Within DFT-HSE06, Cu on Ga's site in β-Ga2O3 [C2/m] (charge -1, spin 1/2, on the Ga site with 6 O at a mean 2.00 Å, about C1 symmetry, nucleus: O with 3 Ga at 1.83 to 2.01 Å and 1 Cu at 2.25 Å, 2.25 Å from the atom with the most spin) is found to have an isotropic ¹⁷O hyperfine coupling a of -5.14 MHz, an axial ¹⁷O hyperfine coupling b (A∥ = a + 2b) of -2.77 MHz, a quadrupole coupling eQVzz/h of ¹⁷O of 3.67 MHz, a field-gradient asymmetry η of 0.86, a net spin on the atom (in its Voronoi cell) of 0.010 electrons and a net s spin on the atom (in its PAW sphere) of 0.001 electrons.

Within PBEsol on HSE06 geometries, a platinum atom occupying a zinc lattice site in zinc monoxide (charge +1, spin 1/2, about Cs symmetry, nucleus: O with 4 Zn at 1.97 to 1.98 Å, 5.2 Å from the atom with the most spin, mean of 2 alike) (remark: rough, as it's sensitive to the k-mesh) is found to have an isotropic ¹⁷O hyperfine coupling a of -10.7 MHz and an axial ¹⁷O hyperfine coupling b (A∥ = a + 2b) of -1.69 MHz.